formula	system	method	remark	molecular ΔE_ads (negative for binding) [eV]
clean W(110) surface	H2O adsorbed on a full inhibitor layer of acetylacetone (enol) (bound by Hacac → C5H7O2* + ½ H2; 2.7 per nm²), simulation cell cross-section 1.48 nm²	RPBE//r2SCAN+rVV10	r2SCAN+rVV10 missed its lab check on layers' densities and losses	0.35
SiOCH, modeled as methylated amorphous SiO2 with 2.8 Si-CH3 and 1.4 OH per nm²	isopropanol adsorbed, simulation cell cross-section 1.45 nm²	optB88-vdW//r2SCAN+rVV10	not checked against measurements; one patch of a glass that a learned potential made; the slab may have a lower form	-0.96
clean Mo(110) surface	bis(tert-butylimido)bis(dimethylamido)molybdenum adsorbed on a full inhibitor layer of butylphosphonic acid (bound by BuPO3H2 → PC4H10O3* + ½ H2; 5.9 per nm²), simulation cell cross-section 1.54 nm²	rev-vdW-DF2//r2SCAN+rVV10	not checked against measurements	-0.52
bare (100) face of TiN	methanesulfonic acid adsorbed, simulation cell cross-section 1.16 nm²	RPBE//r2SCAN+rVV10	not checked against measurements	0.14
H-terminated Si(110) (one H per top-layer Si atom)	PCl3 adsorbed, simulation cell cross-section 1.25 nm²	HSE06-D3(BJ)//r2SCAN+rVV10	not checked against measurements	-0.42
clean Ru(0001) surface	tetrakis(dimethylamido)hafnium adsorbed on a full inhibitor layer of methanesulfonic acid (bound by MeSO3H → CH3SO3* + ½ H2; 5.7 per nm²), less one molecule per cell,, simulation cell cross-section 1.57 nm²	rev-vdW-DF2//r2SCAN+rVV10	not checked against measurements; the inhibitors move aside, over an unknown barrier	-1.14
amorphous TiO2 surface with an OH density of 4.1 nm⁻²	tricarbonyl(trimethylenemethane)ruthenium adsorbed on a full inhibitor layer of trimethoxy(propyl)silane (bound by Si(nPr)(OMe)3 + H* → SiC5H13O2* + CH4O; 2.0 per nm²), simulation cell cross-section 1.46 nm²	HSE06-D3(BJ)//r2SCAN+rVV10	not checked against measurements; one patch of a glass that a learned potential made	-0.70
amorphous Ta2O5 surface with an OH density of 4.7 nm⁻²	tetrakis(tert-butoxo)hafnium adsorbed, simulation cell cross-section 1.27 nm²	ωB97M-V//r2SCAN+rVV10	not checked against measurements; crowded by its periodic images; one patch of a glass that a learned potential made; the slab has a lower form	-2.58